Computed values

According to r2SCANh, Ca3Ag8PdV16O48 in P4 has a volume per atom of 14 Å^3/atom.
At the r2SCAN level, Co2Ni3Zn2Ga2Ge2 in Immm shows a volume per atom of 13 Å^3/atom.